PBEsol on HSE06 geometries predicts that a defect pair of a Cl-on-O substitution and interstitial F in monoclinic O₂Zr (charge -1, spin 1/2, on the O site with 3 Zr at a mean 2.09 Å, about C1 symmetry, nucleus: Zr with 7 O at 2.05 to 2.28 Å, 5.63 Å from the atom with the most spin) (remark: not checked against measurements) has a quadrupole coupling eQVzz/h of ⁹¹Zr of -23.1 MHz.
r²SCAN on HSE06 geometries predicts that F on O's site next to F on O's site in HfZrO4 [Pc] (polar orthorhombic phase, Hf and Zr in alternate (001) planes, charge +1, spin 1/2, on the O site with 1 Hf and 2 Zr at a mean 2.11 Å and the O site with 2 Hf and 1 Zr at a mean 2.11 Å, about C1 symmetry, nucleus: Zr with 7 O at 2.03 to 2.30 Å, 3.47 Å from the atom with the most spin) (remark: not checked against measurements; this charge is never the stable one) has a quadrupole coupling eQVzz/h of ⁹¹Zr of 22.9 MHz.